- low-density a-InGaZnO$_{4}$ (ρ = 5.24 g/cm³), In atom (with a share of the trapped electrons; neighbours O at 2.15, 2.23 and 2.40 Å; nearest metal Zn at 2.63 Å; 3.1 Å from the defect) at interstitial H (charge -1; as a hydroxyl; nearest metals Zn at 2.4 Å, Zn at 2.5 Å, Zn at 2.6 Å, In at 3.1 Å and Ga at 3.3 Å): HSE06 on r2SCAN geometries (remark: such values missed their lab check, which had only other elements; a learned potential made the glass; metals trap two of the electrons, and in HSE06 such forms are almost never as stable as charge +1; includes a lasting rearrangement of the glass; the sign means little, as η is near 1) ¹¹⁵In NQCC (C_Q) -370 MHz, EFG asymmetry parameter η 0.93